Simulation summary

With PBEsol, we obtain for InN4Sc2Y (100) in I4/mmm (9.3 Å film) a surface energy σ of 1.0 J/m2. With SevenNet-l3i5 (machine-learned potential), we obtain for CHf4N (010) in Cmmm (3.8 Å film) a surface energy σ of 1.4 J/m2. Calculations on MoPt2-type Pt2V (001) (16.8 Å film) with WC (remark: doubtful: it includes the strain energy of another functional's geometry) yield a surface energy σ of 2.6 J/m2. Calculations on perovskite CaMnO3 (100) in Pnma (10.6 Å film) with PBEsol (remark: not the ground state) yield a surface energy σ of 1.1 J/m2. With r²SCAN, we obtain for the (10-10) surface of Ti2CN in R-3m (4.3 Å film) (remark: doubtful: it includes the strain energy of another functional's geometry) a surface energy σ of 4.1 J/m2. Calculations on the (010) surface of YSc2In2N5 in Immm (4.7 Å film) with SevenNet-0 (machine-learned potential) yield a surface energy σ of 0.9 J/m2. With PBE, we obtain for ordered K0.5Na0.5Au (110) in P4/mmm (10.7 Å film) a surface energy σ of 0.2 J/m2. Calculations on LiNbO2 (11-20) in P63/mmc (5.7 Å film) with MACE-MPA-0+D3(BJ) (machine-learned potential) yield a surface energy σ of 2.0 J/m2.